First-principles data

Task: estimate the r2SCAN result for alpha-titanium in P6₃/mmc (remark: doubtful: the average over energy may be far from the value at the Fermi level itself, and can even change the other way).
Answer: density of electronic states g(E) within roughly 0.4 eV on either side of the Fermi level 1.085 states/eV per atom

Task: estimate the PBEsol result for a neutral missing palladium atom in rhombohedral intermetallic Pt₅Pd₃ in R3̄m (cell size N_atoms = 32).
Answer: density of electronic states g(E) within roughly 0.4 eV on either side of the Fermi level 1.538 states/eV per atom

Q: What does HSE06 give for TaMo7 in R-3m?
A: The density of electronic states g(E) within roughly 0.4 eV on either side of the Fermi level is 0.387 states/eV per atom.

Q: What does PBEsol give for ZrTe2 in C2/m?
A: The density of electronic states g(E) within roughly 0.4 eV on either side of the Fermi level is 0.377 states/eV per atom, the Voigt–Reuss–Hill shear modulus is 36.38 GPa, the isotropic Young's modulus in the Voigt–Reuss–Hill (VRH) scheme is 93.18 GPa, the Poisson's ratio (Voigt–Reuss–Hill average) is 0.281, the longitudinal wave velocity of the polycrystalline aggregate is 3.997 km s⁻¹ and the polycrystalline shear wave velocity is 2.207 km s⁻¹.

Q: What does LDA give for neutral antisite sulfur on the selenium sublattice in monoclinic V₅Se₂S₂ in C2/m (cell size N_atoms = 27)?
A: The density of electronic states g(E) within roughly 0.4 eV on either side of the Fermi level is 0.720 states/eV per atom.

Task: estimate the MS-PBEl result for antimony incorporated on the titanium sublattice in tetragonal intermetallic TiAl₂ in I4₁/amd (1 of 8 replaced).
Answer: density of electronic states g(E) within roughly 0.4 eV on either side of the Fermi level 0.498 states/eV per atom

Task: estimate the r2SCAN+rVV10 result for iridium incorporated on the rhodium sublattice in tetragonal intermetallic ScTiRh in P4/nmm (1 of 8 replaced).
Answer: density of electronic states g(E) within roughly 0.4 eV on either side of the Fermi level 0.835 states/eV per atom

Task: estimate the PBEsol result for tetragonal niobium telluride Nb₅Te₄ in I4/m.
Answer: density of electronic states g(E) within roughly 0.4 eV on either side of the Fermi level 0.609 states/eV per atom

Q: What does r2SCAN give for gold incorporated on the silver sublattice (next to 7 Ag and 6 Cu) in orthorhombic intermetallic Ag₅Cu₃ in Pmm2 (1 of 20 replaced)?
A: The density of electronic states g(E) within roughly 0.4 eV on either side of the Fermi level is 0.270 states/eV per atom.

Task: estimate the r2SCAN+rVV10 result for tetragonal intermetallic NbCu₄ in I4/m.
Answer: density of electronic states g(E) within roughly 0.4 eV on either side of the Fermi level 0.557 states/eV per atom

Task: estimate the PBEsol result for a neutral O vacancy in K2TaSnO6 in Fm-3m (30-atom cell).
Answer: density of electronic states g(E) within roughly 0.4 eV on either side of the Fermi level 0.379 states/eV per atom

Q: What does r2SCAN give for neutral antisite platinum on the iron sublattice in cubic intermetallic Sc₂FePt in Fm3̄m (cell size N_atoms = 32) (remark: doubtful: the cells may be in different spin or electronic states, so their differences needn't come from the stated change)?
A: The density of electronic states g(E) within roughly 0.4 eV on either side of the Fermi level is 0.722 states/eV per atom and the total magnetization of the cell is 3.944 μ_B.

Q: What does r2SCAN+SOC give for monoclinic intermetallic TaNb₂W₈ in C2/m?
A: The density of electronic states g(E) within roughly 0.4 eV on either side of the Fermi level is 0.407 states/eV per atom.

Task: estimate the optB88-vdW result for tetragonal intermetallic Ta₃In in P4/mmm.
Answer: density of electronic states g(E) within roughly 0.4 eV on either side of the Fermi level 0.590 states/eV per atom

Task: estimate the HSE06 result for a neutral missing selenium atom (next to 2 Cu and 2 Ge) in trigonal Cu₂GeSe₃ (copper germanium selenide) in P31m (cell size N_atoms = 36).
Answer: density of electronic states g(E) within roughly 0.4 eV on either side of the Fermi level 0.197 states/eV per atom

Q: What does LAK give for beta-PtAl (remark: doubtful)?
A: The density of electronic states g(E) within roughly 0.4 eV on either side of the Fermi level is 0.327 states/eV per atom.

Q: What does v2-sregTM give for tetragonal palladium nickel germanide PdNiGe in P4/nmm?
A: The density of electronic states g(E) within roughly 0.4 eV on either side of the Fermi level is 0.224 states/eV per atom.

Q: What does AM05 give for copper incorporated on the nickel sublattice in rhombohedral magnesium nickel arsenide Mg₂Ni₃As in R3̄m (1 of 12 replaced)?
A: The density of electronic states g(E) within roughly 0.4 eV on either side of the Fermi level is 0.502 states/eV per atom.

Q: What does r2SCAN give for a neutral Nb vacancy in NbWMo2Si8 in P4/mmm (48-atom cell)?
A: The density of electronic states g(E) within roughly 0.4 eV on either side of the Fermi level is 0.220 states/eV per atom.

Q: What does r2SCAN give for neutral antisite rhodium on the germanium sublattice (4-fold site) in tetragonal lanthanum rhodium zinc germanide La₂Rh₄ZnGe₃ in P4̄m2 (cell size N_atoms = 30)?
A: The density of electronic states g(E) within roughly 0.4 eV on either side of the Fermi level is 0.545 states/eV per atom.

Task: estimate the r2SCAN+rVV10 result for Au substituting for Ag in La2AgCu3 in Fmmm (1 in 6).
Answer: density of electronic states g(E) within roughly 0.4 eV on either side of the Fermi level 0.641 states/eV per atom

Q: What does OFR2 give for germanium incorporated on the silicon sublattice (site 3 of 3) in monoclinic platinum palladium silicide PtPdSi in Pm (1 of 12 replaced)?
A: The density of electronic states g(E) within roughly 0.4 eV on either side of the Fermi level is 0.222 states/eV per atom.

Task: estimate the PBEsol result for Ru2CoNi in Pmmm.
Answer: density of electronic states g(E) within roughly 0.4 eV on either side of the Fermi level 1.328 states/eV per atom, spin polarization near the Fermi level -5.31 % and highest spin magnetic moment among all atomic sites 0.956 μ_B

Q: What does optB88-vdW give for cubic yttrium indium nitride Y₆In₂N in Fm3̄m (remark: doubtful)?
A: The density of electronic states g(E) within roughly 0.4 eV on either side of the Fermi level is 0.738 states/eV per atom.